Calculated properties

[r2SCAN+rVV10] hydroxylated (101) face of α-cristobalite SiO2 with 4.9 OH nm⁻² present as single silanols, band of the bend of CH bonded to two C and Hf (the 6th highest in wavenumber of 6 such; 6 modes per cell) at the reacting site after the step O-H* + HfCp2Cl2 → O-Hf(C5H5)2Cl* + HCl, 1.6 nm² cell (remark: not checked against measurements; the product may have lower forms): surface-normal component of the infrared intensity per cell = 33 km/mol